Computed values

According to mBEEF, Mn4NbTi3 [Fmmm, #69] has a DOS within ~0.4 eV of EF of 1.094 states/eV per atom. At the SCAN level, anticotunnite GeMg2 (+1.6% biaxial strain in the (001) plane) shows a DOS within ~0.4 eV of EF of 0.177 states/eV per atom.